crystal & space group & case & functional & remark & principal ¹³C hyperfine coupling constant of smallest magnitude [MHz] & ¹³C hyperfine tensor eigenvalue with the second-largest absolute value [MHz] & A(¹³C) principal value (largest in magnitude) [MHz] & core spin-polarisation contribution to the ¹³C Fermi contact term [MHz] \\
\hline
C & Fd-3m & complex of a monovacancy and a monovacancy, charge -1, spin 1/2, about Cs symmetry, nucleus: C with 3 C at 1.50 Å, 2.64 Å from the atom with the most spin & HSE06 & may be spin-contaminated & 212 & 213 & 349 & -49.4 \\